Computed values

r2SCAN meta-GGA run on RuAl (ruthenium aluminide) (space group No. 221), I interstitial, lowest-energy site, I kicks out Al and occupies its site, I coordinated by 8 Ru and 5 Al, host Al displaced off-lattice finished: vibrational energy ħω of I in the fixed host (lowest of three modes) = 21 meV, vibrational energy ħω of I in the fixed host (middle of three modes) = 24 meV, vibrational energy ħω of I in the fixed host (highest of three modes) = 27 meV